Simulation summary

Crystal	Symmetry	Method	Remark	Surface formation energy [J/m^2]
(11-20) In3CrF6 surface	R-3	DFT (r2SCAN)	perhaps lowered by a distortion	0.2
(112) MgGa2SiN4 surface	I-42m	DFT (r2SCAN)	may be polar	2.8